* Al diffusion along the Σ13 (320)[001] symmetric tilt grain boundary in fcc Cu: PBEsol (remark: the same calculation in r2SCAN missed its lab check) segregation energy from its most stable site in bulk Cu (negative if bound) -0.24 eV
* Cl diffusion along the coincidence interface of Cu(111) with C-terminated 3C-SiC(-1-1-1), matched at 13:9 surface cells, rotated by 13.9°, SiC strained by -1.4% and -1.4%: RPBE (remark: the same calculation in r2SCAN missed its lab check; an idealized interface) segregation energy from its most stable site in bulk Cu (negative if bound) -0.97 eV